DFT results

bare W(110) slab, reaction MoCl5 → MoCl4* + Cl* at a full inhibitor layer of trichloro(propyl)silane (bound by Si(nPr)Cl3 → SiC3H7* + 3 Cl*; 1.3 per nm²), lateral cell area 1.48 nm², under 10 Pa of gas; transition-state theory on rev-vdW-DF2//r²SCAN+rVV10 (remark: not checked against measurements; from a constrained structure, not a true saddle; its electronic state is in doubt; other bonds change too; the inhibitors move aside, over an unknown barrier; with estimated vibrations); log10 of the net rate per site in s⁻¹, ignoring competing reactions (250 °C) 4.1; log10 of the net rate per site in s⁻¹, ignoring competing reactions (400 °C) 4.1; log10 of the net rate per site in s⁻¹, ignoring competing reactions (550 °C) 4.0
amorphous WO3 with 4.1 × 10¹⁴ OH/cm² (model of W native oxide), reaction [C2H3O2]* + Ru(EtCp)2 → EtCp* + [C2H3O2]Ru(EtCp) (Ru(EtCp)2 = bis(ethylcyclopentadienyl)ruthenium) at a full inhibitor layer of acetic acid (bound by AcOH + OH* → C2H3O2* + H2O; 3.4 per nm²), lateral cell area 1.46 nm², under 10 Pa of gas; transition-state theory on HSE06-D3(BJ)//r²SCAN+rVV10 (remark: not checked against measurements; from a constrained structure, not a true saddle; its electronic state is in doubt; one patch of a glass that a learned potential made; with estimated vibrations); log10 of the net rate per site in s⁻¹, ignoring competing reactions (150 °C) -35.0; log10 of the net rate per site in s⁻¹, ignoring competing reactions (250 °C) -27.7; log10 of the net rate per site in s⁻¹, ignoring competing reactions (350 °C) -22.9
bare Pt(111) slab, reaction MoO2Br2 → MoO2Br* + Br*, lateral cell area 1.07 nm², under 10 Pa of gas; transition-state theory on r²SCAN+rVV10 (remark: this method missed its lab check on sticking probabilities; its electronic state is in doubt; the adsorbed molecule has a nearly broken bond; the product can fall back, so it assumes a further step that takes 1 s); log10 of the net rate per site in s⁻¹, ignoring competing reactions (150 °C) 1.8; log10 of the net rate per site in s⁻¹, ignoring competing reactions (250 °C) 3.4; log10 of the net rate per site in s⁻¹, ignoring competing reactions (350 °C) 3.2; log10 of the net rate per site in s⁻¹, ignoring competing reactions (450 °C) 2.7
amorphous SiO2 surface bearing 4.1 OH groups per nm², reaction OctSH → C8H17S* + H* (by S-H scission, opening one of the surface's Si-O bonds; OctSH = 1-octanethiol), lateral cell area 2.90 nm², under 10 Pa of gas; transition-state theory on optB88-vdW//r²SCAN+rVV10 (remark: r2SCAN+rVV10 missed its lab check on sticking probabilities; a lower path may exist; one patch of a glass that a learned potential made; the product can fall back, so it assumes a further step that takes 1 s; the slab has a lower form; with estimated vibrations); log10 of the net rate per site in s⁻¹, ignoring competing reactions (150 °C) -10.6; log10 of the net rate per site in s⁻¹, ignoring competing reactions (250 °C) -11.0; log10 of the net rate per site in s⁻¹, ignoring competing reactions (350 °C) -11.7; log10 of the net rate per site in s⁻¹, ignoring competing reactions (450 °C) -12.2
amorphous HfO2 surface bearing 6.7 OH groups per nm², reaction O-H* + ZrCl4 → O-ZrCl3* + HCl, lateral cell area 1.19 nm², under 10 Pa of gas; transition-state theory on r²SCAN+rVV10 (remark: this method missed its lab check on sticking probabilities; includes a surface proton's move; one patch of a glass that a learned potential made; with estimated vibrations); log10 of the net rate per site in s⁻¹, ignoring competing reactions (150 °C) 1.6; log10 of the net rate per site in s⁻¹, ignoring competing reactions (250 °C) 3.6; log10 of the net rate per site in s⁻¹, ignoring competing reactions (350 °C) 4.1; log10 of the net rate per site in s⁻¹, ignoring competing reactions (450 °C) 4.1
clean (100)-oriented TiN surface, reaction [C8H10N]* + Ru(EtCp)2 → EtCp* + [C8H10N]Ru(EtCp)* (Ru(EtCp)2 = bis(ethylcyclopentadienyl)ruthenium) at a full inhibitor layer of N,N-dimethylaniline (bound by PhNMe2 → C8H10N* + ½ H2; 2.2 per nm²), less one molecule per cell,, lateral cell area 1.78 nm², under 10 Pa of gas; transition-state theory on r²SCAN+rVV10 (remark: not checked against measurements; from a constrained structure, not a true saddle; its electronic state is in doubt; the final products' energy is unknown; with estimated vibrations); log10 of the net rate per site in s⁻¹, ignoring competing reactions (150 °C) -52.7; log10 of the net rate per site in s⁻¹, ignoring competing reactions (250 °C) -42.1; log10 of the net rate per site in s⁻¹, ignoring competing reactions (350 °C) -35.4
bare Ru(0001), reaction [C5H7N2]* + Ru(tmm)(CO)3 → [C5H7N2]Ru(tmm)(CO)2* + CO (Ru(tmm)(CO)3 = tricarbonyl(trimethylenemethane)ruthenium) at a full inhibitor layer of 1,3-dimethylimidazol-2-ylidene (bound by IMe → C5H7N2* + ½ H2; 3.8 per nm²), less one molecule per cell,, 1.57 nm² cell, gas at 10 Pa; transition-state theory on rev-vdW-DF2//r²SCAN+rVV10 (remark: not checked against measurements; from a constrained structure, not a true saddle; the product can fall back, so it assumes a further step that takes 1 s; the top may be a constrained point on the way into the layer; with estimated vibrations); log10 of the net rate per site in s⁻¹, ignoring competing reactions (150 °C) -17.4; log10 of the net rate per site in s⁻¹, ignoring competing reactions (250 °C) -14.7; log10 of the net rate per site in s⁻¹, ignoring competing reactions (350 °C) -12.3
bare Cu(111) slab, reaction HfCl4 → HfCl3* + Cl* at a full inhibitor layer of pyrrole (bound by pyrrole → C4H4N* + ½ H2; 4.0 per nm²), lateral cell area 1.48 nm², under 10 Pa of gas; transition-state theory on rev-vdW-DF2//r²SCAN+rVV10 (remark: not checked against measurements; an unconfirmed saddle; the inhibitors move aside, over an unknown barrier; the product can fall back, so it assumes a further step that takes 1 s; with estimated vibrations); log10 of the net rate per site in s⁻¹, ignoring competing reactions (150 °C) -3.8; log10 of the net rate per site in s⁻¹, ignoring competing reactions (250 °C) -5.4; log10 of the net rate per site in s⁻¹, ignoring competing reactions (350 °C) -6.5
amorphous TiO2 surface bearing 4.1 OH groups per nm², reaction O-H* + Ru(tmm)(CO)3 → O-Ru(CO)3(tmm·H)* (Ru(tmm)(CO)3 = tricarbonyl(trimethylenemethane)ruthenium) at a full inhibitor layer of pyridine (bound by pyridine + H* → C5H6N*; 1.4 per nm²), lateral cell area 1.46 nm², under 10 Pa of gas; transition-state theory on r²SCAN+rVV10 (remark: not checked against measurements; a higher saddle may lie on the way; an unconfirmed saddle; one patch of a glass that a learned potential made; the product can fall back, so it assumes a further step that takes 1 s; the reference layer relaxed to a lower form; with estimated vibrations); log10 of the net rate per site in s⁻¹, ignoring competing reactions (150 °C) -9.3; log10 of the net rate per site in s⁻¹, ignoring competing reactions (250 °C) -10.2; log10 of the net rate per site in s⁻¹, ignoring competing reactions (350 °C) -10.8
β-Si3N4(0001) slab carrying 6.0 OH and 6.0 NH surface groups per nm², reaction O-H* + Hf(OiPr)4 → O-Hf(OiPr)3* + iPrOH (Hf(OiPr)4 = tetraisopropoxohafnium), lateral cell area 1.50 nm², under 10 Pa of gas; transition-state theory on r²SCAN+rVV10 (remark: this method missed its lab check on sticking probabilities; the slab has a lower form); log10 of the net rate per site in s⁻¹, ignoring competing reactions (150 °C) 4.1; log10 of the net rate per site in s⁻¹, ignoring competing reactions (250 °C) 4.1; log10 of the net rate per site in s⁻¹, ignoring competing reactions (350 °C) 4.0; log10 of the net rate per site in s⁻¹, ignoring competing reactions (450 °C) 3.8
amorphous Al2O3 with 7.2 OH per nm², reaction OH* + CF3C2H4SH → C3H4F3S* + H2O, 1.11 nm² cell, gas at 10 Pa; transition-state theory on HSE06-D3(BJ)//r²SCAN+rVV10 (remark: r2SCAN+rVV10 missed its lab check on sticking probabilities; a lower path may exist; one patch of a glass that a learned potential made; the slab has a lower form); log10 of the net rate per site in s⁻¹, ignoring competing reactions (150 °C) -2.3; log10 of the net rate per site in s⁻¹, ignoring competing reactions (250 °C) -2.2; log10 of the net rate per site in s⁻¹, ignoring competing reactions (350 °C) -2.1; log10 of the net rate per site in s⁻¹, ignoring competing reactions (450 °C) -2.1
Cu2O(100) with bridging OH at an areal density of 5.6/nm², standing in for copper's native oxide, reaction HfCpCl3 → Hf(C5H5)Cl2* + Cl* (with one of the surface's OH pulled off it and onto the Hf, so that the unit has no bond to the surface; HfCpCl3 = trichloro(cyclopentadienyl)hafnium), lateral cell area 1.43 nm², under 10 Pa of gas; transition-state theory on r²SCAN+rVV10 (remark: this method missed its lab check on sticking probabilities; a product has no bond to the surface, and might desorb; an approximate top, which may be no true saddle; includes a rearrangement of the surface; the product can fall back, so it assumes a further step that takes 1 s; with estimated vibrations); log10 of the net rate per site in s⁻¹, ignoring competing reactions (150 °C) 0.1; log10 of the net rate per site in s⁻¹, ignoring competing reactions (250 °C) -0.7; log10 of the net rate per site in s⁻¹, ignoring competing reactions (350 °C) -2.7; log10 of the net rate per site in s⁻¹, ignoring competing reactions (450 °C) -4.2
clean (110)-oriented NiAl surface, reaction Hf(NMe2)4 → Hf(NMe2)3* + NMe2* (Hf(NMe2)4 = tetrakis(dimethylamido)hafnium) at a full inhibitor layer of aniline (bound by aniline → C6H6N* + ½ H2; 4.3 per nm²), less one molecule per cell,, lateral cell area 0.92 nm², under 10 Pa of gas; transition-state theory on optB88-vdW//r²SCAN+rVV10 (remark: not checked against measurements; a structure isn't fully relaxed; a surface atom is drawn up, over an unknown barrier; crowded by its periodic images; from a constrained structure, not a true saddle; the final products' energy is unknown; with estimated vibrations); log10 of the net rate per site in s⁻¹, ignoring competing reactions (150 °C) -26.2; log10 of the net rate per site in s⁻¹, ignoring competing reactions (250 °C) -22.5; log10 of the net rate per site in s⁻¹, ignoring competing reactions (350 °C) -19.9
4H-SiC(0001) surface with each outermost Si atom capped by a single H, reaction Si-H* + MoO2Cl2 → Si-MoO2Cl* + HCl, lateral cell area 0.98 nm², under 10 Pa of gas; transition-state theory on optB88-vdW//r²SCAN+rVV10 (remark: r2SCAN+rVV10 missed its lab check on sticking probabilities; a lower path may exist; on the hexagonally stacked one of this polytype's two terraces; with estimated vibrations); log10 of the net rate per site in s⁻¹, ignoring competing reactions (150 °C) -28.3; log10 of the net rate per site in s⁻¹, ignoring competing reactions (250 °C) -23.0; log10 of the net rate per site in s⁻¹, ignoring competing reactions (350 °C) -19.4; log10 of the net rate per site in s⁻¹, ignoring competing reactions (450 °C) -16.8
Si(100) (2×1) reconstructed surface with every dimer atom capped by one H, reaction Mo(CO)6 → Mo(CO)5* + CO, lateral cell area 1.18 nm², under 10 Pa of gas; transition-state theory on HSE06-D3(BJ)//r²SCAN+rVV10 (remark: r2SCAN+rVV10 missed its lab check on sticking probabilities); log10 of the net rate per site in s⁻¹, ignoring competing reactions (150 °C) -10.0; log10 of the net rate per site in s⁻¹, ignoring competing reactions (250 °C) -7.9; log10 of the net rate per site in s⁻¹, ignoring competing reactions (350 °C) -6.5; log10 of the net rate per site in s⁻¹, ignoring competing reactions (450 °C) -5.4
hydroxylated m-ZrO2(-111) with 4.5 × 10¹⁴ bridging OH/cm², reaction Ru(EtCp)2 → Ru(EtCp)* + EtCp* (Ru(EtCp)2 = bis(ethylcyclopentadienyl)ruthenium), lateral cell area 1.33 nm², under 10 Pa of gas; transition-state theory on HSE06-D3(BJ)//r²SCAN+rVV10 (remark: r2SCAN+rVV10 missed its lab check on sticking probabilities; the product can fall back, so it assumes a further step that takes 1 s; the saddle may be that of another motion; with estimated vibrations); log10 of the net rate per site in s⁻¹, ignoring competing reactions (150 °C) -23.0; log10 of the net rate per site in s⁻¹, ignoring competing reactions (250 °C) -20.8; log10 of the net rate per site in s⁻¹, ignoring competing reactions (350 °C) -19.9; log10 of the net rate per site in s⁻¹, ignoring competing reactions (450 °C) -19.2
bare Mo(110) slab, reaction Mo(C6H6)2 → C12H11Mo* + H* (by C-H scission) at a full inhibitor layer of acetylacetone (enol) (bound by Hacac → C5H7O2* + ½ H2; 3.3 per nm²), less one molecule per cell,, lateral cell area 1.54 nm², under 10 Pa of gas; transition-state theory on r²SCAN+rVV10 (remark: not checked against measurements; a spectator ligand has slipped on or left its metal; a structure isn't fully relaxed; assumes that the H is carried off; from a constrained structure, not a true saddle; with estimated vibrations); log10 of the net rate per site in s⁻¹, ignoring competing reactions (150 °C) -16.8; log10 of the net rate per site in s⁻¹, ignoring competing reactions (250 °C) -13.8; log10 of the net rate per site in s⁻¹, ignoring competing reactions (350 °C) -11.7
Si0.5Ge0.5(100)-(2×1), with one H on each dimer atom, reaction Mo(CO)6 → Mo(CO)5* + CO, 1.22 nm² cell, gas at 10 Pa; transition-state theory on r²SCAN+rVV10 (remark: this method missed its lab check on sticking probabilities; one random arrangement of the alloy); log10 of the net rate per site in s⁻¹, ignoring competing reactions (150 °C) -11.2; log10 of the net rate per site in s⁻¹, ignoring competing reactions (250 °C) -8.9; log10 of the net rate per site in s⁻¹, ignoring competing reactions (350 °C) -7.3; log10 of the net rate per site in s⁻¹, ignoring competing reactions (450 °C) -6.1